Simulation summary

1. stannite Cu2HgSiTe4 in I-42m, tetragonal: r²SCAN0 calculated Eg 1.62 eV
2. rhombohedral MgZnBi4Se8 in R3m, rhombohedral, constrained to the MgZnIn4Se8 lattice: r²SCAN50 calculated Eg 2.14 eV
3. orthorhombic Mg2ScSbN4 in Pmn2_1, orthorhombic: PBEsol calculated Eg 2.22 eV
4. ScMo5 in C2/m: HISS calculated Eg 0.00 eV